| Formula | Symmetry | Theory | Energy of formation [eV/atom] |
|---|---|---|---|
| Ir2AgP2Cl | P4/nmm | r²SCAN | -0.54 |
| Co2PdTe6 | #162 | r²SCAN+rVV10 | -0.24 |
| Na3LiSi3B9 | #166 | r²SCAN | -0.14 |
| Ga2Ti3O8 | #166 | r²SCAN | -2.75 |
| LaBiAl2O6 | #26 | HSE | -2.75 |
| Gd8Lu4Al17Si3O45N3 | #1 | r²SCAN | -3.37 |
| HgIn2HfS6 | #141 | r²SCAN+rVV10 | -0.94 |
| Mg15Ti16RuO48 | #146 | r²SCAN | -3.17 |
| LiVMoO6 | #2 | r²SCAN | -2.33 |
| YRu4Ge2 | #136 | r²SCAN | -0.45 |
| Gd5Rh11 | F-43m | r²SCAN | -0.69 |
| Y3MgN3 | #123 | r²SCAN | -1.60 |